Simulation summary

SnZnSSe (P3m1), sheet, 2 layers / HSE06 / calculated smallest direct gap: 2.073 eV / hole mass (harmonic mean over directions): 2.109 m_e
Ca5Se4Te(001) slab (I4/m), 11.9 Å film / PBEsol+D3 / calculated smallest direct gap: 2.211 eV
SnSSe (F-43m) / HISS / calculated smallest direct gap: 1.834 eV
CaZnPH(11-20) slab (P63mc), 6.0 Å film / HISS / calculated smallest direct gap: 2.418 eV